* MoB [#187]: LDA formation energy 0.05 eV per atom; vs experiment: MoB (phase not stated): formation enthalpy -21 kcal/mol, or -0.455 eV/atom (298 K)
* Ta₂HfC₃ [#139], fixed Ta₂NbC₃ cell: PBE density of states within about 0.2 eV of the Fermi level 0.282 states/eV per atom